First-principles data

formula & symmetry & case & functional & remark & interatomic distance d_Al–O from the defect Al, averaged over 3 adjacent O atoms [Å] \\
\hline
cubic yttrium(III) oxide & No. 206 & aluminum-for-yttrium substitution neighboring a zirconium-for-yttrium substitution, charge +1, C1 symmetry & PBEsol at r2SCAN's lattice & the structure may be metastable in r2SCAN & 1.846 \\